Sc7PtPdBi7Sr16O48 (P1) was studied in r²SCAN, where its shear modulus equals 76 GPa and its modulus of elasticity equals 194 GPa.